{"compound": "amorphous SiO2 with 4.1 OH per nm², carrying the product of O-H* + Mo(cht)(CO)3 → O-Mo(CO)3(cht·H)*", "system": "reaction Mo(CO)3(cht·H)* + H2 → MoH(CO)3(cht·H)* + H* (with that H on an atom that held the fragment), 1.45 nm² cell", "method": "r2SCAN+rVV10", "remark": "not checked against measurements; a lower path may exist; one patch of a glass that a learned potential made; the reference surface relaxed to a lower form; the slab has a lower form", "ETS − E(separated reactants) [eV]": 1.21}
{"compound": "clean C54-TiSi2(001)", "system": "reaction Hf(NMe2)4 → C8H23HfN4* + H* (by C-H scission; Hf(NMe2)4 = tetrakis(dimethylamido)hafnium) at a full inhibitor layer of butylphosphonic acid (bound by BuPO3H2 → PC4H10O3* + H*; 3.8 per nm²), less one molecule per cell,, 1.57 nm² cell", "method": "rev-vdW-DF2//r2SCAN+rVV10", "remark": "not checked against measurements; the slab has a lower form", "ETS − E(separated reactants) [eV]": 0.45, "activation barrier relative to the adsorbed state [eV]": 1.26, "change in transition-state energy on inhibition, inhibited minus uninhibited, most favourable site on each surface [eV]": 2.70, "ΔEr for forming the adsorbed products from the non-interacting reactants [eV]": -0.07}
{"compound": "amorphous Si3N4 with 4.3 NH2 and 4.3 NH per 100 Å² of surface", "system": "reaction N-H* + Hf(NMe2)4 → N-Hf(NMe2)3* + HNMe2 (Hf(NMe2)4 = tetrakis(dimethylamido)hafnium) at a full inhibitor layer of HCOOH (bound by HCOOH + NH2* → CHO2* + NH3; 4.3 per nm²), 1.16 nm² cell", "method": "optB88-vdW//r2SCAN+rVV10", "remark": "not checked against measurements; an unconfirmed saddle; its edge-sharing tetrahedra may be unusually reactive; one patch of a glass that a learned potential made; the slab has a lower form", "ETS − E(separated reactants) [eV]": -0.57, "activation barrier relative to the adsorbed state [eV]": 0.66, "change in transition-state energy on inhibition, inhibited minus uninhibited, most favourable site on each surface [eV]": 0.37}
{"compound": "amorphous HfO2 with 6.7 OH per nm²", "system": "reaction [C4H9S]* + Ru(EtCp)2 → EtCp* + [C4H9S]Ru(EtCp) (Ru(EtCp)2 = bis(ethylcyclopentadienyl)ruthenium) at a full inhibitor layer of butanethiol (bound by BuSH + OH* → C4H9S* + H2O; 3.3 per nm²), less one molecule per cell,, 1.19 nm² cell", "method": "HSE06-D3(BJ)//r2SCAN+rVV10", "remark": "not checked against measurements; a lower path may exist; from a constrained structure, not a true saddle; one patch of a glass that a learned potential made; the constraint may raise the top; the true top may be higher", "ETS − E(separated reactants) [eV]": 2.96, "activation barrier relative to the adsorbed state [eV]": 4.10}